Simulation summary

Within r²SCAN, ZrCuGe2 (P4/nmm, No. 129) is found to have an energy relative to competing phases of -15 meV/atom and a Fermi-level density of states of 0.40 per eV per atom.

BaPdHg (10-12) (P63/mmc, No. 194) was studied in r²SCAN, where its workfunction equals 2.51 eV.